Computed values

| Crystal | Space group | Case | Functional | Remark | Ionization potential [eV] | experimental value |
|---|---|---|---|---|---|---|
| In$_2$GaAs$_3$(100) surface | I$\bar{4}$m2, #119 | 8.4 Å thin film | HSEsol | - | 5.32 | - |
| LuF$_3$ (lutetium(III) fluoride) | P$\bar{3}$m1, #164 | (11$\bar{2}$0) facet, 7.7 Å thin film | r²SCAN | - | 9.22 | - |
| rutile germanium(IV) oxide(101) surface | - | 7.3 Å thin film | HSE06@PBE | - | 8.62 | - |
| MgTaNbO$_6$(101) surface | P$\bar{4}$2$_1$m, #113 | 8.4 Å thin film | HSE | - | 8.87 | - |
| Cd$_2$ZnTe$_3$(11$\bar{2}$0) surface | P3m1, #156 | 9.1 Å thin film | HSE06@PBE | - | 5.76 | - |
| ordered In$_{0.5}$Ga$_{0.5}$Se$_{0.5}$Te$_{0.5}$ | Cm, #8 | 2D sheet, number of layers: 2 | r²SCAN+D3(BJ) | doubtful | 5.41 | - |
| double perovskite MgLa$_2$TiO$_6$(010) surface | - | 5.7 Å thin film | GGA-PBE | - | 5.13 | - |
| TlI | Cmcm | sheet, 3 layers | HSE06@PBE | - | 5.48 | TlI (Cmcm): ionisation energy = 5.6 eV (photoelectric emission) |
| Ge$_2$BiSbTe$_5$(010) surface | Cm, #8 | 6.1 Å thin film | GGA-PBEsol | - | 4.48 | - |
| Y2Sc2InN5 | C2/m | (100) surface, 19.2 Å film | HSE | - | 3.11 | - |
| ordered AlP$_{0.5}$As$_{0.5}$(010) surface | Cm, #8 | 11.9 Å thin film | PBE0@PBE | - | 6.31 | - |
| Ga$_2$CO(11$\bar{2}$0) surface | R3m, #160 | 6.6 Å thin film | r²SCAN | - | 5.29 | - |
| zinc-blende aluminium arsenide(110) surface | F$\bar{4}$3m, #216 | 6.0 Å thin film | GGA-PBEsol | - | 5.38 | AlAs (F-43m): ionisation energy = 6 eV |
| Bi4Sb2Te4S5 | - | sheet | LAK | - | 5.48 | - |
| SnGeSe2 | - | sheet | r²SCAN+rVV10 | doubtful | 5.05 | - |
| Bi$_4$Sb$_2$Te$_2$S$_7$ | - | 2D sheet | GGA-PBEsol | - | 5.99 | - |
| CuPt-ordered Ga$_{0.5}$Al$_{0.5}$As(11$\bar{2}$0) surface | R3m, #160 | 6.0 Å thin film | r²SCAN | - | 5.41 | - |
| hexagonal cadmium(II) selenide(10$\bar{1}$0) surface | - | 11.4 Å thin film | r²SCAN | - | 5.96 | CdSe (P63mc): ionisation energy = 6.65 eV |
| Al2S3 | R-3c | (10-10) surface, 5.2 Å film | GGA-PBEsol | - | 6.66 | - |
| MgGeP$_2$ (magnesium germanium diphosphide) | I$\bar{4}$2d, #122 | (110) facet, 4.1 Å thin film | HSE06@PBE | - | 6.09 | - |
| InGaN2 | Pmn21 | (100) surface, 5.1 Å film | GGA-PBE | - | 5.28 | - |
| hexagonal cadmium(II) telluride(10$\bar{1}$0) surface | P6$_3$mc, #186 | 7.9 Å thin film | LDA | - | 5.46 | CdTe (F-43m): ionisation energy = 5.7 eV |
| WTeO$_6$(10$\bar{1}$0) surface | R$\bar{3}$, #148 | 5.9 Å thin film | HSEsol | - | 9.83 | - |
| wolframite-type ScTaO4 | P2/c | (010) surface, 11.3 Å film | WC | - | 6.76 | - |
| BN (boron nitride) | - | 2D sheet | PBE+D3(BJ) | - | 5.82 | - |
| Si$_2$CGe(100) surface | Pmn2$_1$, #31 | 6.5 Å thin film | GGA-PBEsol | - | 4.96 | - |
| ordered GaSe$_{0.625}$S$_{0.375}$ | - | 2D sheet | HSE06@PBE | doubtful | 6.51 | - |
| ScAlN2 | C2/m | (010) surface, 4.5 Å film | GGA-PBEsol | - | 3.84 | - |
| Bi$_3$SbTe$_6$ | Pm, #6 | 2D sheet, number of layers: 2 | r²SCAN+rVV10 | doubtful | 5.15 | - |
| CuInPI(11$\bar{2}$0) surface | R3m, #160 | 18.6 Å thin film | GGA-PBE | - | 4.86 | - |
| ordered MoTe$_{1.5}$S$_{0.5}$ | Cm, #8 | 2D sheet, 1L nanosheet | LDA | doubtful | 4.99 | - |
| 2H-tungsten(IV) telluride | P6$_3$/mmc, #194 | 2D sheet, number of layers: 3 | optB86b-vdW | - | 4.80 | - |